AlPd2ScSr (100) surface (I-4m2, #119), t_film = 8.5 Å; r²SCAN+D3(BJ)-ATM; surface formation energy: 1.2 J/m^2
InBi3Te6 (110) surface (Cmc21, #36), t_film = 9.6 Å; revTPSS (remark: doubtful: it includes the strain energy of another functional's geometry); surface formation energy: 0.0 J/m^2
CoV10 (100) surface (C2/m, #12), t_film = 10.4 Å; r²SCAN+rVV10; surface formation energy: 3.3 J/m^2
Bi2Sr3 (11-20) surface (P-3m1, #164), t_film = 5.6 Å; r²SCAN+SOC (remark: doubtful: it includes the strain energy of another functional's geometry); surface formation energy: 0.5 J/m^2
TaPtAl (F-43m), (110) surface, 19.1 Å film; r2SCAN; surface formation energy: 2.6 J/m^2
Zn3CdSe2Te2 (11-20) surface (P3m1, #156), t_film = 8.4 Å; SevenNet-0 (machine-learned potential); surface formation energy: 0.1 J/m^2
NiZr2P2 (11-20) surface (P63/mmc, #194), t_film = 3.7 Å; HSE06 (remark: doubtful: it includes the strain energy of another functional's geometry); surface formation energy: 1.9 J/m^2
ZnCaAs (100) surface (C2/m, #12), t_film = 9.8 Å; SG4 (remark: doubtful: it includes the strain energy of another functional's geometry); surface formation energy: 1.0 J/m^2
Ti2CoSi2 (100) surface (P4/mbm, #127), t_film = 5.9 Å; r2SCAN; surface formation energy: 2.4 J/m^2
Rb2CdCl2Br2 (I4/mmm), (001) surface, 8.4 Å film; BEEF-vdW (remark: doubtful: it includes the strain energy of another functional's geometry); surface formation energy: 0.1 J/m^2
NaTl2CrCl6 (P-3m1), (10-10) surface, 17.9 Å film; r²SCAN+rVV10; surface formation energy: 0.2 J/m^2
Ni7Ti5 (10-10) surface (P-3m1, #164), t_film = 12.4 Å; HISS (remark: doubtful: it includes the strain energy of another functional's geometry); surface formation energy: 2.1 J/m^2